Calculated properties

[rev-vdW-DF2] Al(C2H5)3/Al3Ti(110) (Al termination, C2H5 precoverage 5.0 nm⁻²), cell cross-section 1.4 nm^2 (remark: this method missed its lab check on clean surfaces; it may split as it lands): adsorption energy (negative if bound) = -0.57 eV
[ωB97M-V//ωB97X-D3(BJ)] silyl-transfer reaction BBr3 + Si2H6 → BBr2SiH3 + SiH3Br in the gas phase (remark: not checked against measurements): Gibbs energy of reaction at 100 °C and 1 bar = -17.5 kJ/mol, Gibbs energy of reaction at 200 °C and 1 bar = -18.8 kJ/mol, Gibbs energy of reaction at 300 °C and 1 bar = -20.0 kJ/mol, Gibbs energy of reaction at 400 °C and 1 bar = -21.1 kJ/mol
[a collision-limit estimate on CCSD(T)//PBE0-D3(BJ)] gas-phase reaction ZrCpCl3 → ZrCl3 + Cp (remark: not checked against measurements): log10 of an upper bound on the high-pressure rate constant in s⁻¹ (200 °C) = -26.8, log10 of an upper bound on the high-pressure rate constant in s⁻¹ (300 °C) = -18.7, log10 of an upper bound on the high-pressure rate constant in s⁻¹ (400 °C) = -13.1
[HSE06-D3(BJ) on r2SCAN+rVV10 geometries] bilayer of GaSe-type In2SSe (S-In-In-Se from the bottom) on GaSe-type In2SSe (Se-In-In-S from the bottom) midway between AbbA BaaB and AbbA CbbC stacking, site letters run upward through the stack, cations lowercase and anions uppercase (remark: not checked against measurements; sensitive to the layer spacing, which this method didn't relax): energy relative to AbbA BaaB stacking = 29.47 meV per unit cell
[PBEsol ΔSCF on r2SCAN+rVV10 geometries] α-cristobalite SiO2(101) with 4.9 Q³ silanols/nm², C atom (in C8H24N4O3Ta; bonded to 3 H and N; one of 7 alike) of the adsorbed product of the step O-Ta(NMe2)4* + O3 → O-Ta(NMe2)3(NMeCH2-OOOH)* (earlier: Ta(NMe2)5 binds at O-H and loses NMe2 as HNMe2), coverage 0.61 × 10¹⁴ cm⁻² (remark: its lab check passed, but had no case like this; the product may have lower forms): core-level C 1s binding energy (from the vacuum level of the adsorbate-free surface, calibrated to one measured line) = 291.02 eV
[TASK on r2SCAN geometries] AlN in the P63mc structure containing 6.7×10²⁰ tin impurities per cubic centimeter on 1.39% of the aluminum lattice positions, periodically repeated neutral dopants, lattice constants fixed at the undoped r2SCAN values, no SOC (remark: not checked against measurements): mean energy of the majority-spin Sn p level in the conduction band (above the valence band edge) = 6.10 eV, bottom of the majority-spin Sn p level in the conduction band (above the valence band edge) = 5.97 eV, top of the majority-spin Sn p level in the conduction band (above the valence band edge) = 6.16 eV, filling of the majority-spin Sn p level in the conduction band = 0.0 %, share on Sn of the majority-spin Sn p level in the conduction band = 37 %
[r2SCAN+rVV10] O vacancy near the interface of amorphous Al2O3 on monolayer MoS2, 3-coordinated site (all Al) in amorphous Al2O3, 6.3 Å away from interface 2 (remark: one site in one model; one charge is only metastable; includes a wider rearrangement of the stack; not converged with the cell's size; a lower structure may be missing; the same calculation in HSE06 missed its lab check): transition level above valence band of monolayer MoS2 (+2/0) = 2.99 eV
[DFT (PBEsol)] β-Si3N4(0001) with 6.0 NH2 and 6.0 NH per nm², band of the rock of NH2 bonded to two Si (one mode per cell) at the reacting site after the step N-MoF5* + NH3 → N-MoF4(NH2)* + HF (earlier: MoF6 binds at N-H and loses F as HF; one surface proton had also moved), 1.5 nm² cell (remark: not checked against measurements; the product may have lower forms; less sure, as it couples to atoms that were held): infrared intensity (per cell, field normal to the surface) = 5.6 km/mol
[RPBE] Ti substituting for Sc at the Σ11 (113)[1-10] symmetric tilt grain boundary of L1₂ Al3Sc, 0.9 solutes per nm² of boundary (remark: not checked against measurements): segregation energy from the same sort of site in bulk Al3Sc (negative if bound) (most stable site) = -0.17 eV
[r2SCAN meta-GGA] cuprite (Cu2O), Na_{Cu}-Na_{Cu} pair, defect charge of 0: Bader charge of O (mean over 2 atoms 1.9 Å from the defect's centre) = -1.16 e, Bader charge of O (one atom 2.7 Å from the defect's centre) = -1.12 e, Bader charge of O (one atom 2.8 Å from the defect's centre) = -1.12 e, Bader charge of Cu (mean over 2 atoms 2.9 Å from the defect's centre) = 0.53 e, Bader charge of Cu (one atom 3.0 Å from the defect's centre) = 0.52 e, Bader charge of Cu (one atom 3.5 Å from the defect's centre) = 0.52 e
[DD-PBE0 on HSE06 geometries] β-Ga2O3 [C2/m], Fe on Ga's site next to interstitial H, charge 0, spin 2, on the Ga site with 6 O at a mean 2.00 Å, about C1 symmetry, nucleus: O with 2 Ga at 1.80 to 1.89 Å and 1 Fe at 2.06 Å, 2.06 Å from the atom with the most spin: isotropic ¹⁷O hyperfine coupling a = -11.2 MHz, axial ¹⁷O hyperfine coupling b (A∥ = a + 2b) = -1.75 MHz, quadrupole coupling eQVzz/h of ¹⁷O = -4.44 MHz, net spin on the atom (in its Voronoi cell) = 0.046 electrons
[PBE0-D3(BJ) on r2SCAN+rVV10 geometries] amorphous-phase TiSi2O6, one NH3 molecule, lowest-energy site in one cell, centered 2.42 Å from the nearest atom of the pristine glass, shortest contact H–O 2.17 Å (remark: not checked against measurements; a learned potential made the glass; bonds of the glass change): solution energy (from the free gas, negative if bound) = -1.09 eV